DFT results

Crystal  Symmetry  System  Functional  Result
SnPbSi4CGe5  R3  -  MACE-MPA-0 (machine-learned potential)  heat of formation 0.3 eV atom⁻¹
ZnAl4As4S  R3m  under biaxial strain of -2.4% in the (0001) plane  MACE-MPA-0+D3(BJ) (machine-learned potential)  mean atomic volume 21 Å^3/atom
Zr4In2AlGa  Cmmm  under biaxial strain of +2% in the (001) plane  hybrid DFT (HSE06)  density of states within about 0.4 eV of the Fermi energy 0.520 states/eV per atom; ΔE vs. the undeformed cell 10.74 meV/atom; ⟨σ∥⟩ (tension positive) 4.141 GPa
LiSmAu2P2  P-3m1  -  BEEF-vdW  theoretical band-gap energy 0.0 eV